Simulation summary

* defect chalcopyrite HgGa2S4, (1 0 0) slab: r2SCAN+rVV10 surface energy 0.62 J/m2
* TmNb3MoS8 [P63/mmc]: r2SCAN (remark: 4f moments left out) net moment 0.00 μB/atom
* Nb3Sb2 [I4/mmm]: r2SCAN volume 20.9 Å³/atom
* Mg3Ti4GeO12 [R-3]: r2SCAN energy of formation -3.04 eV/atom